Computed values

Formula & Space group & Case & Method & Electron work function [eV] \\
\hline
CoZrHfAs & P2$_{1}$/m, no. 11 & (001) surface, 14.0 Å film & r2SCAN meta-GGA & 2.57 \\